First-principles data

crystal & space group & case & functional & calculated E_gap [eV] \\
\hline
La6InSn2 & P-62m, no. 189 & - & PBEsol & 0.00 \\
BaPd2Sb2 & I4/mmm & - & MS2 & 0.00 \\
C2H6N10O2 & P-1 & at 2 GPa & vdW-DF3-opt2 & 2.99 \\
Na2Sn3GeTe6 & C2/m, no. 12 & - & r²SCAN & 0.00 \\